With DD-r²SCAN, we obtain for the N_O-N_O associate in m-HfO2 (on the O site with 3 Hf neighbours at a mean 2.08 Å and the O site with 3 Hf neighbours at a mean 2.08 Å, net spin 1 μB at charge +3 and 2 μB at charge +2, in a metastable form at charge +2) (remark: it has rearranged away from the named sites; such values missed their lab check) a vertical photoluminescence energy for electron capture at charge +3 of 2.41 eV and a vertical defect-to-conduction-band transition energy, initial charge +2 of 5.44 eV.
Calculations on the ligand transfer F* + Ga(NMe2)3 → NMe2* + GaF(NMe2)2, which hands NMe2 to a top Li atom (originally bonded to 5 F) on (100)-oriented LiF surface (1.18 nm² cell) with HSE06-D3(BJ)//r²SCAN+rVV10 (remark: not checked against measurements) yield a reactant adsorption energy before reaction (negative means binding) of -1.41 eV and a ΔE_r between separated reactants and separated products, surface in its lowest-lying structure found of 2.10 eV.
With r²SCAN+rVV10, we obtain for an isolated Ir adatom on Au(111) under 3% biaxial tensile strain (remark: the adatom is metastable, as it's lower once it enters or rearranges the surface; functionals disagree on its spin) a shortest adatom–Au bond length at the global-minimum site of 2.54 Å, a vertical adatom height in the most favourable adsorption site, referenced to the clean surface's outermost atom of 1.54 Å, a Bader charge at the most stable site of 0.03 e and a Hirshfeld spin moment (absolute value) of the adsorbed atom at its global-minimum adsorption site of 1.18 μB.
Calculations on the band of the O-H stretch of weakly hydrogen-bonded OH bonded to Si (the 3rd highest in wavenumber of 3 such; one mode per cell) at the reacting site after the step Zr-O-H* + HfCl4 → Zr-O-HfCl3* + HCl (earlier: ZrCl4 binds at O-H and loses Cl as HCl, then H2O replaces the grafted group's Cl with OH, releasing HCl (three times)) on α-cristobalite SiO2(101) with 4.9 single silanols per nm² (1.6 nm² cell) with GGA-PBEsol (remark: such values missed their lab check in r2SCAN+rVV10; the product may have lower forms) yield a harmonic vibrational frequency of 3392 cm⁻¹.
With r²SCAN ΔSCF on r²SCAN+rVV10 geometries, we obtain for an O atom (in C5CrO5; bonded to C; 2.4 Å above the adsorbate-free surface's top heavy atom; one of 4 alike) of the adsorbed product of the step Cr(CO)6 → Cr(CO)5* + CO on (0001) face of beta-Si3N4 bearing 6.0 NH2 and 6.0 NH species per square nanometre (coverage 0.67 per nm²) (remark: not checked against measurements; the product may have lower forms; less sure, as electrons probably drifted into a level that the hole pulls down) an O 1s binding energy shift relative to O bonded to C in gas-phase Cr(CO)6 of -2.63 eV and a core-hole screening part of the O 1s CLS relative to O bonded to C in an isolated Cr(CO)6 molecule of -1.01 eV.
Calculations on a surface O atom (bonded to Ir, and to C of the adsorbate; 0.7 Å above the adsorbate-free surface's top heavy atom) beside reacted Co(CO)3(NO) (split into C2CoNO3 (on Ir) and CO (on Ir and O)) on Ir(111)-(2×2) with 0.25 ML of O in fcc sites (coverage 0.98 per nm²) with RPBE ΔSCF on r²SCAN+rVV10 geometries (remark: its lab check passed, but had no case like this; other products may be lower) yield an O 1s binding energy (referenced to the Fermi level, calibrated to one measured line) of 530.72 eV.
Calculations on an O atom (of a hydroxyl; neighbours Ga at 2.02 Å (which has 4 O), Zn at 2.03 Å (4 O), Zn at 2.24 Å (5 O); H at 0.970 Å; 0.97 Å from the defect) at an O vacancy holding two H (charge +2; as one H on metal and a hydroxyl; the missing O was bonded to 1 Ga and 3 Zn; nearest metals Ga at 1.7 Å, Zn at 2.3 Å, Zn at 2.8 Å, Zn at 3.0 Å and Zn at 3.4 Å) in amorphous Ga-Zn oxide (Ga:Zn = 1:2) with HSE06 ΔSCF on r²SCAN geometries (remark: a learned potential made the glass; without the cell's charged background, about 0.2 eV higher per unit of positive charge) yield an O 1s core-level binding energy shift relative to the O average in the defect-free film of 2.20 eV.
With HSE06 hybrid DFT, we obtain for a Cu_Si center in 3C-SiC in F-43m, No. 216 (3C polytype, charge -2, spin 1/2, about C1 symmetry, nucleus: C with 4 Si at 1.87 to 1.91 Å, 4.76 Å from the atom with the most spin, the higher in isotropic coupling's size of 2 such) a smallest-magnitude principal value of the ¹³C hyperfine tensor of 7.76 MHz, a ¹³C hyperfine tensor eigenvalue with the second-largest absolute value of 7.78 MHz, a largest-magnitude principal value of the ¹³C hyperfine tensor of 13.0 MHz and a core-polarization contribution to the ¹³C isotropic hyperfine coupling constant of -1.66 MHz.
Calculations on decomposition of adsorbed Ru(CH3)F4 to adsorbed RuF4 and adsorbed CH3 on Al/Ru-terminated RuAl(110) with harmonic transition-state theory on optB88-vdW//rev-vdW-DF2 (remark: the same calculation in rev-vdW-DF2 missed its lab check on barriers; the barrier may be far too high, as the top wasn't joined to the reactant; no saddle, as the path falls straight to the products) yield a log10 of the rate constant of the forward reaction in s⁻¹ at 200 °C of 5.8, a log10 of the rate constant of the forward reaction in s⁻¹ at 300 °C of 6.9, a log10 of the rate constant of the forward reaction in s⁻¹ at 400 °C of 7.7 and a log10(k_rev/s⁻¹) at 300 °C, per site at unit coverages of 3.8.
With LAK on r²SCAN geometries, we obtain for an In atom (neighbours O at 2.00, 2.05, 2.07 and 2.19 Å; nearest metal In at 3.13 Å; 2.56 Å from the defect) at an O vacancy (charge +2; the missing O was bonded to 4 In; nearest metals In at 2.2 Å, In at 2.6 Å, In at 2.7 Å, In at 2.8 Å and In at 3.6 Å) in glassy In2O3 (remark: such values missed their lab check, which had only other elements; a learned potential made the glass; includes a lasting rearrangement of the glass) a QCC C_Q for In-115 of 282 MHz and a quadrupole asymmetry parameter η of 0.65.
With r2SCAN meta-GGA, we obtain for zinc on the aluminum sublattice at the Sb-core 30° Shockley partial dislocation in AlSb in F-43m, No. 216 (Burgers vector 1/6⟨112⟩, line along ⟨110⟩, glide plane (111), core structure: glide set, with its core atoms paired along the line, one defect per 17.5 Å of line) a distance between Zn and its closest neighboring atom at the core, charge -1 of 2.66 Å, a Löwdin atomic charge of Zn at the dislocation core (defect charge state -1) of 1.16 e, a distance of the lowest-energy site from the dislocation core centre, charge state -1 of 2.1 Å and a ΔV/V (Voronoi) of its most favorable site in the clean core (q = -1) of 7.0 %.
With HSE06 hybrid DFT, we obtain for an Ir_Zr center in monoclinic ZrO2 in P2_1/c, No. 14 (net spin 1 μB at charge -2 and 0 μB at charge -3) (remark: one charge is never the lowest (negative U)) a total mass-weighted distortion ΔQ (-2/-3) of 2.32 amu^½ Å and a ΔR_max between charge states -2 and -3 of 0.12 Å.
Calculations on SiH2I2* dissociation to SiH2I* + I* on the Ni/Si termination of NiSi(111), I-precovered at 5.2 nm⁻² (1.16 nm² cell) with RPBE//rev-vdW-DF2 (remark: the layer rearranges into a higher form than its reference, and a lower one may exist; an adsorbed state may be short-lived; the surface itself rearranges) yield a reverse activation energy relative to the separately adsorbed products of 0.90 eV.
With r²SCAN on HSE06 geometries, we obtain for a Ca_Al center in AlN (charge 0, spin 1/2, about Cs symmetry, nucleus: N with 4 Al at 1.86 to 1.90 Å, 2.78 Å from the atom with the most spin, mean of 2 alike) a ¹⁴N NQCC of -0.09 MHz and an atomic spin population (Voronoi partitioning) of 0.062 electrons.
Calculations on a Si atom (in F3Si; bonded to 3 F, and to O of the surface) of reacted SiF4 (split into F3Si (on Ga and O) and F (on Ga)) on clean (010) surface of β-Ga2O3 (coverage 0.73 per nm²) with r²SCAN ΔSCF on r²SCAN+rVV10 geometries (remark: its lab check passed, but had no case like this; the surface is metastable, as it has a lower form; other products may be lower) yield a Si 2p3/2 binding energy (referenced to the vacuum level of the adsorbate-free surface, calibrated to one measured line) of 110.29 eV.
With RPBE//r²SCAN+rVV10, we obtain for the etch step *Al + *OH + HCl(g) → *Al-Cl + H2O(g) (HCl turning OH into H2O) on hydroxylated α-Al2O3(1-102), with 4.1 terminal OH and 4.1 bridging OH per nm² (1.22 nm² cell) (remark: not checked against measurements) an E(separated products) − E(separated reactants) of 0.07 eV, a ΔE_rxn (separated reactants → separated products, best site found) of -0.28 eV and a reaction energy from separated reactants to adsorbed products of -0.85 eV.